Computed values

Calculations on USrBa2O6 (space group R-3) with DFT-r2SCAN yield a high-frequency dielectric constant ε∞ (r2SCAN) of 3.90.